First-principles data

SmPO4 (space group P21/c) by r2SCAN => root-mean-square displacement of Sm along one axis at 298 K 0.067 Å, root-mean-square displacement of P along one axis at 298 K 0.062 Å, root-mean-square displacement of O along one axis at 298 K 0.086 Å
LaCuSb2 (space group P4/nmm) by r2SCAN+rVV10 => root-mean-square displacement of La along one axis at 298 K 0.085 Å, root-mean-square displacement of Cu along one axis at 298 K 0.141 Å, root-mean-square displacement of Sb along one axis at 298 K 0.100 Å
NaScSi2O6 pyroxene by r2SCAN => root-mean-square displacement of Na along one axis at 298 K 0.124 Å, root-mean-square displacement of Sc along one axis at 298 K 0.066 Å, root-mean-square displacement of Si along one axis at 298 K 0.064 Å, root-mean-square displacement of O along one axis at 298 K 0.083 Å
breathing pyrochlore CuInCr4Se8 by r2SCAN => root-mean-square displacement of Cu along one axis at 298 K 0.113 Å, root-mean-square displacement of In along one axis at 298 K 0.090 Å, root-mean-square displacement of Cr along one axis at 298 K 0.082 Å, root-mean-square displacement of Se along one axis at 298 K 0.085 Å
monoclinic CaGe(PO4)2 (space group C2/c) by r2SCAN => root-mean-square displacement of Ca along one axis at 298 K 0.091 Å, root-mean-square displacement of Ge along one axis at 298 K 0.061 Å, root-mean-square displacement of P along one axis at 298 K 0.062 Å, root-mean-square displacement of O along one axis at 298 K 0.083 Å
Mg2InSbN4 (space group Pmn21) by r2SCAN => root-mean-square displacement of Mg along one axis at 298 K 0.074 Å, root-mean-square displacement of In along one axis at 298 K 0.070 Å, root-mean-square displacement of Sb along one axis at 298 K 0.060 Å, root-mean-square displacement of N along one axis at 298 K 0.073 Å
monoclinic FeAsSe (space group P21/c) by r2SCAN => root-mean-square displacement of Fe along one axis at 298 K 0.054 Å, root-mean-square displacement of As along one axis at 298 K 0.061 Å, root-mean-square displacement of Se along one axis at 298 K 0.057 Å
cubic Cr3IrN (space group Pm-3m) by r2SCAN => root-mean-square displacement of Cr along one axis at 298 K 0.070 Å, root-mean-square displacement of Ir along one axis at 298 K 0.062 Å, root-mean-square displacement of N along one axis at 298 K 0.060 Å
Ag2PO3F (space group C2/c) by r2SCAN => root-mean-square displacement of Ag along one axis at 298 K 0.164 Å, root-mean-square displacement of P along one axis at 298 K 0.129 Å, root-mean-square displacement of O along one axis at 298 K 0.157 Å, root-mean-square displacement of F along one axis at 298 K 0.173 Å
Suzuki-type Li6MgBr8 (space group Fm-3m) by r2SCAN => root-mean-square displacement of Li along one axis at 298 K 0.189 Å, root-mean-square displacement of Mg along one axis at 298 K 0.127 Å, root-mean-square displacement of Br along one axis at 298 K 0.127 Å
monoclinic BaAgScSe3 (space group P21/m) by r2SCAN+rVV10 => root-mean-square displacement of Ag along one axis at 298 K 0.131 Å, root-mean-square displacement of Ba along one axis at 298 K 0.107 Å, root-mean-square displacement of Sc along one axis at 298 K 0.097 Å, root-mean-square displacement of Se along one axis at 298 K 0.098 Å
orthorhombic MnSbSe2Br (space group Pnma) by r2SCAN+rVV10 => root-mean-square displacement of Mn along one axis at 298 K 0.125 Å, root-mean-square displacement of Sb along one axis at 298 K 0.121 Å, root-mean-square displacement of Se along one axis at 298 K 0.106 Å, root-mean-square displacement of Br along one axis at 298 K 0.127 Å
tetragonal YPt5Al2 (space group I4/mmm) by r2SCAN => root-mean-square displacement of Y along one axis at 298 K 0.066 Å, root-mean-square displacement of Pt along one axis at 298 K 0.069 Å, root-mean-square displacement of Al along one axis at 298 K 0.072 Å
tetragonal SrPdSn3 (space group I4mm) by r2SCAN => root-mean-square displacement of Sr along one axis at 298 K 0.135 Å, root-mean-square displacement of Pd along one axis at 298 K 0.111 Å, root-mean-square displacement of Sn along one axis at 298 K 0.112 Å
monoclinic Ga2AlCrS6 (space group C2/c) by r2SCAN => root-mean-square displacement of Ga along one axis at 298 K 0.084 Å, root-mean-square displacement of Al along one axis at 298 K 0.087 Å, root-mean-square displacement of Cr along one axis at 298 K 0.073 Å, root-mean-square displacement of S along one axis at 298 K 0.090 Å
TaCrP (space group Pnma) by r2SCAN => root-mean-square displacement of Ta along one axis at 298 K 0.055 Å, root-mean-square displacement of Cr along one axis at 298 K 0.054 Å, root-mean-square displacement of P along one axis at 298 K 0.057 Å
Mn3Fe2Ge3O12 (space group Ia-3d) by r2SCAN+U => root-mean-square displacement of Mn along one axis at 298 K 0.103 Å, root-mean-square displacement of Fe along one axis at 298 K 0.070 Å, root-mean-square displacement of Ge along one axis at 298 K 0.067 Å, root-mean-square displacement of O along one axis at 298 K 0.090 Å
trigonal sodium hexachlororhodate(III) (space group P-31c) by r2SCAN => root-mean-square displacement of Na along one axis at 298 K 0.164 Å, root-mean-square displacement of Rh along one axis at 298 K 0.122 Å, root-mean-square displacement of Cl along one axis at 298 K 0.159 Å
Ca3Al3N5 (space group P-1) by r2SCAN => root-mean-square displacement of Ca along one axis at 298 K 0.089 Å, root-mean-square displacement of Al along one axis at 298 K 0.064 Å, root-mean-square displacement of N along one axis at 298 K 0.080 Å
gamma-zinc chloride by r2SCAN+rVV10 => root-mean-square displacement of Zn along one axis at 298 K 0.148 Å, root-mean-square displacement of Cl along one axis at 298 K 0.153 Å
monoclinic Ca4CeN4 (space group C2/m) by r2SCAN => root-mean-square displacement of Ca along one axis at 298 K 0.082 Å, root-mean-square displacement of Ce along one axis at 298 K 0.070 Å, root-mean-square displacement of N along one axis at 298 K 0.093 Å
monoclinic silicon pyrophosphate (space group P21/c) by r2SCAN => root-mean-square displacement of Si along one axis at 298 K 0.054 Å, root-mean-square displacement of P along one axis at 298 K 0.050 Å, root-mean-square displacement of O along one axis at 298 K 0.070 Å
hexagonal NaSrP (space group P-62m) by r2SCAN+rVV10 => root-mean-square displacement of Na along one axis at 298 K 0.118 Å, root-mean-square displacement of Sr along one axis at 298 K 0.101 Å, root-mean-square displacement of P along one axis at 298 K 0.096 Å
tetragonal SrMg2V2O8 (space group I41cd) by r2SCAN => root-mean-square displacement of Sr along one axis at 298 K 0.106 Å, root-mean-square displacement of Mg along one axis at 298 K 0.078 Å, root-mean-square displacement of V along one axis at 298 K 0.068 Å, root-mean-square displacement of O along one axis at 298 K 0.091 Å